Simulation summary

Task: estimate the SevenNet-l3i5 (machine-learned potential) result for TiTcPtAl intermetallic (F4̄3m).
Answer: G_Hill 39.91 GPa, Hill-averaged Young's modulus 112.5 GPa, elastic tensor component C11 226.3 GPa, elastic tensor component C12 199.4 GPa, elastic tensor component C44 79.37 GPa and ν (Hill average) 0.410

Q: What does HSE06 give for the (001) facet of α-AgVO₃ (C2/c) (film thickness 10.6 Å)?
A: The ionisation energy is 7.85 eV.

Q: What does PBEsol give for neutral interstitial phosphorus (Pᵢ) in Al₃PAs₂ (I4̄m2) (vs. pure elements, 30 atoms/cell) (remark: doubtful)?
A: The E_form is 2.98 eV.

Task: estimate the LDA result for a silver atom occupying a palladium lattice site (Ag_Pd) (12-fold site) in Pd₅Al₂ intermetallic (C2/c) (substituted fraction x = 1/20) (remark: doubtful: it includes the strain energy of another functional's geometry).
Answer: substitution energy E_sub 0.65 eV